Computed values

[HSE06] orthorhombic Al5 Ga1 La2 [Amm2]: atomic volume = 22 A^3/atom
[r²SCAN] tetragonal Ca1 Ge2 Mn1 Ru1 [I-4m2], (100) slab, 6.0 Å film: net spin moment = 0.7 μ_B/atom
[r²SCAN+SOC] Nb6VPd [I4/mmm], (100) surface, 9.1 Å film: work function = 4.4 eV
[GGA-PBEsol] monoclinic Au3 Cu1 In1 [P21/c], (001) slab, 12.5 Å film: work function = 4.6 eV
[r²SCAN] tetragonal Al3 As4 In2 P1 [I-4m2], neutral Al-site vacancy (next to 2 As and 2 P), 30-atom cell: calculated widest DOS gap near the Fermi level EF = 1.334 eV, calculated E_LUMO − E_HOMO = 0.000 eV
[HSE06] tetragonal B1 Ge1 Na1 O4 [I-4], (100) slab, 7.2 Å film: conduction band minimum below the vacuum level = 1.6 eV
[r²SCAN+rVV10] orthorhombic Co4 Ge1 Si3 W2 [Amm2]: atomic volume = 12 A^3/atom
[GGA-PBEsol] Ba3 Cu2 O5, (010) thin film, about 8 Å thick (on the ordered crystal's own axes): work function = 3.3 eV
[r²SCAN] triclinic Co1 Fe3 Mo1 [P1] (remark: doubtful): theoretical density = 8.677 g/cm3, avg. NN distance rNN = 2.494 Å, average nearest-neighbor distance around Fe (CN = 14) = 2.687 Å, average nearest-neighbor distance around Co (CN = 14) = 2.684 Å
[r²SCAN+D4] In4Al3P7 [R3m], neutral In vacancy (site 4 of 4), 42-atom cell, from the pure elements: energy of formation = 4.4 eV
[GGA-PBEsol] monoclinic Fe7 Ni2 Pt3 [P2/m], Fe-site W (site 4 of 5), 1 in 14: energy of substitution = -0.1 eV
[HSE06] Ba2Ag [Pnma]: density of states N(E) averaged over approximately EF ± 0.4 eV = 0.957 states/eV per atom